Calculated properties

We ran HSE06 on an ultrathin sheet of W₂Se₃Te and found that its computed E_g^dir is 1.911 eV.